Computed values

Q: What does HSE06 on r2SCAN geometries give for an O vacancy (charge +1; the missing O was bonded to 2 Ga and 1 Zn; nearest metals Ga at 1.8 Å, Zn at 2.1 Å, Ga at 2.5 Å, In at 3.4 Å and In at 3.7 Å) in low-density non-crystalline InGaZnO4 (mass density 5.24 g/cm³) (remark: not checked against measurements; a learned potential made the glass; this form is never the stable one in HSE06)?
A: The standard deviation σ of the entire In, Ga and H hyperfine pattern in ESR is 140.4 mT, the standard deviation of the full EPR spectrum due to In, Ga and H hyperfine splittings excluding the largest-contributing nucleus is 9.2 mT and the spin-density participation ratio normalised to a cell of about 170 atoms is 0.024.